Computed values

cubic Ni (nickel) (Fm-3m, cubic), Ni vacancy, in the lowest form on its migration path by DFT-PBEsol → total magnetization change on defect formation -0.4 μ_B
fcc cobalt, Co vacancy, in the lowest form on its migration path by DFT-PBEsol → total magnetization change on defect formation -1.2 μ_B